## thermal ALD of MoSi2 on Mo/Si-terminated tetragonal MoSi2(110) from MoO2Br2, then Si2H6, doses: 10 Pa for 2 s then 100 Pa for 10 s, with 5 s purges
a mean-field microkinetic model on r2SCAN+rVV10//rev-vdW-DF2 (worse than guessing on published processes) results
remark: this model missed its lab check; some by-products' volatility is assumed; no growth of MoSi2, with solid SiO2 favoured; that may be false, as this functional puts deposition too far uphill
net Mo growth per cycle (100 °C): 0.00 atoms/nm²
net Si growth per cycle (100 °C): 0.00 atoms/nm²
net Mo growth per cycle (300 °C): 0.00 atoms/nm²
net Si growth per cycle (300 °C): 0.00 atoms/nm²
net Mo growth per cycle (400 °C): 0.00 atoms/nm²
net Si growth per cycle (400 °C): 0.00 atoms/nm²